CoScVS4 (cobalt scandium vanadium sulfide) in P4122 | r2SCAN+rVV10 | largest atomic moment 2.29 μB | lead of parallel spins over the best other order -92 meV per magnetic atom